- Cs5ClBr4 in I4/m, (100) surface, 11.3 Å film: DFT (PBEsol) surface energy γ 0.1 J m⁻²
- titanium niobium oxide TiNbO<sub>4</sub> in No. 119, (1 0 0)-oriented surface, 7.8 Å thick film: BLYP (remark: doubtful: it includes the strain energy of another functional's geometry) surface energy γ 0.5 J m⁻²
- Co-Ag compound CoAg in No. 187, (11-20)-oriented surface, 7.9 Å thick film: optB88-vdW (remark: doubtful: it includes the strain energy of another functional's geometry) surface energy γ 1.3 J m⁻²
- Mn-Fe-Co compound MnFeCo<sub>2</sub> in No. 71, (0 1 0)-oriented surface, 8.1 Å thick film: DFT (PBE) surface energy γ 2.1 J m⁻²
- Ti<sub>2</sub>CO in No. 166, (10-10)-oriented surface, 4.3 Å thick film: DFT (PBE) (remark: doubtful: it includes the strain energy of another functional's geometry) surface energy γ 3.0 J m⁻²
- niobium vanadium carbide NbVC in No. 156, (11-20)-oriented surface, 7.5 Å thick film: DFT-LDA (remark: doubtful: it includes the strain energy of another functional's geometry) surface energy γ 3.5 J m⁻²
- barium cobalt iron arsenide BaCoFeAs<sub>2</sub> in No. 119, (1 0 0)-oriented surface, 7.7 Å thick film: DFT (PBEsol) (remark: doubtful) surface energy γ 1.2 J m⁻²
- cinnabar-type CdTe in P3221, (10-10) surface, 5.3 Å film: DFT (PBEsol) (remark: doubtful: it includes the strain energy of another functional's geometry) surface energy γ 0.4 J m⁻²